DFT results

Calculations on an N dangling bond plus added H (two Si back-bonds) near the Si3N4/Al0.25Ga0.75N polar-face interfaces (interface 2, Al0.25Ga0.75N (000-1) (N face)/amorphous Si3N4, d = 4.6 Å into the Si3N4) with HSE06 (remark: one site in one model; a lower structure may be missing; not checked against measurements) yield a H binding energy, EF at the center of the Al0.25Ga0.75N band gap, reference interstitial H 5.7 Å into amorphous Si3N4, positive when bound of 1.75 eV.